[DFT-HSE06] 2H-MoSe2 (space group P63/mmc), interstitial Cr (remark: a lower state may be missing; a less sure level; less sure for a partly filled d or f shell; a charge may not be stable; this method missed its lab check): double donor level (2+/+) above E_v = 0.23 eV, double donor level (2+/+) below E_c = 1.18 eV
[DFT-r2SCAN] diamond cubic elemental silicon, pair made of a substitutional carbon atom and a substitutional bismuth atom, most stable geometry for each charge state: donor level (+/0) above E_v = 0.44 eV, pressure dependence of the (+1/0) level above E_V, d(E_T − E_V)/dP = 6 meV/GPa, shift per unit pressure of the (+1/0) trap depth measured from the conduction band edge, E_C − E_T = -23 meV/GPa
[r²SCAN with HSE06 band edges] ferroelectric LN, lithium-site iridium (remark: spin-orbit coupling matters here, and is left out; a charge may not be stable; less sure for a partly filled d or f shell; the host's gap is unsure): triple donor level (3+/2+) above E_v = 2.23 eV, triple donor level (3+/2+) below E_c = 2.80 eV, transition level (2+/2-) above E_v = 4.00 eV, transition level (2+/2-) below E_c = 1.03 eV
[G₀W₀@r²SCAN + r²SCAN relaxation energies] B-Nb2O5 (space group C2/c), interstitial N (remark: a lower state may be missing; the host's gap is unsure; not converged with the cell's size; not checked against measurements): acceptor level (0/-) above E_v = 2.87 eV
[HSE06 + a hydrogenic model with r²SCAN's band mass] MgZnO₂ (space group #26), zinc-site gadolinium, ordered alloy (remark: the host's gap may be too narrow; this method missed its lab check; 4f levels left out): donor level (+/0) above E_v = 3.78 eV, donor level (+/0) below E_c = 0.08 eV
[HISS] o-hafnium dioxide (space group #29), hafnium-site tungsten, spin magnetic moments of 2 and 3 μB in charge states 0 and -1, respectively (remark: this method missed its lab check): acceptor level (0/-) above E_v = 5.46 eV, acceptor level (0/-) below E_c = 1.51 eV
[r²SCAN with HSE06 band edges] InAl₃As₄ (space group #215), arsenic-site bismuth, ordered alloy (remark: not converged with the cell's size; spin-orbit coupling matters here, and is left out; a charge may not be stable): donor level (+/0) above E_v = 0.03 eV, donor level (+/0) below E_c = 2.12 eV
[DFT-r2SCAN] 4H-carborundum, pair made of silicon-site magnesium and a carbon-on-silicon antisite, kk configuration on Si sites, total magnetic moment 1 μ_B for q = -1 and 0 μ_B for q = -2 (remark: this method missed its lab check): double acceptor level (-/2-) above E_v = 1.20 eV, double acceptor level (-/2-) below E_c = 1.41 eV
[DD-r²SCAN] C (space group Fd-3m), Nb on C's site, net spin 0 μB at charge +1 and 1 μB at charge 0: donor level (+/0) above E_v = 2.54 eV, donor level (+/0) below E_c = 3.05 eV
[HISS] zincblende zinc(II) sulfide (space group #216), zinc-site copper, spin magnetic moments of 1 and 0 μB in charge states 0 and -1, respectively (remark: this method missed its lab check): acceptor level (0/-) above E_v = 1.22 eV, acceptor level (0/-) below E_c = 2.70 eV [experiment: ZnS (zinc blende, F-43m): defect level above the valence band 1.2 eV (for Cu, acceptor)]
[HISS] β-trisilicon tetranitride (space group #176), pair made of the nitrogen vacancy and silicon-site phosphorus, N site with Si coordination number 3 and average bond distance 1.74 Å, supercell moment 0 μB for charge 0, 1 μB for charge -1 (remark: one charge is never the lowest (negative U); this method missed its lab check): acceptor level (0/-) above E_v = 4.95 eV, acceptor level (0/-) below E_c = 1.67 eV
[rev-vdW-DF2] MoS₂ (2H, freestanding monolayer, 2% biaxial compression) with Ti in place of one Mo atom (remark: such values missed their lab check): donor level (+/0) above E_v = -0.21 eV, donor level (+/0) below E_c = 2.02 eV, vacuum-referenced (+1/0) charge transition level = -6.27 eV, acceptor level (0/-) above E_v = 0.63 eV, acceptor level (0/-) below E_c = 1.18 eV, vacuum-referenced (0/-1) charge transition level = -5.43 eV
[r²SCAN with HSE06 band edges] ceria (cerium(IV) oxide), cerium-site rhenium (remark: spin-orbit coupling matters here, and is left out; less sure for a partly filled d or f shell; r2SCAN misplaces the host's 4f levels; the host's gap may be too narrow): triple donor level (3+/2+) above E_v = 2.12 eV, triple donor level (3+/2+) below E_c = 1.51 eV, double donor level (2+/+) above E_v = 2.39 eV, double donor level (2+/+) below E_c = 1.23 eV
[r²SCAN+rVV10 with HSE06 band edges] Ge₄SeS₃ (space group #2), interstitial nickel, ordered alloy (remark: a lower state may be missing; less sure for a partly filled d or f shell): donor level (+/0) above E_v = 0.53 eV, donor level (+/0) below E_c = 1.08 eV
[DD-RSH-CAM] alpha-quartz germanium oxide, germanium-site beryllium (remark: not converged with the cell's size; the host's gap may be too wide): triple donor level (3+/2+) above E_v = 2.41 eV, triple donor level (3+/2+) below E_c = 5.97 eV, transition level (2+/0) above E_v = 3.76 eV, transition level (2+/0) below E_c = 4.62 eV
[DFT-r2SCAN] HfZrO4 (space group Pc), Ta on Hf's site next to a vacancy of O, an ordered alloy, in its lowest form at each charge (remark: not checked against measurements): donor level (+/0) above E_v = 3.74 eV, pressure dependence of the (+1/0) level above E_V, d(E_T − E_V)/dP = 9 meV/GPa, shift per unit pressure of the (+1/0) trap depth measured from the conduction band edge, E_C − E_T = 5 meV/GPa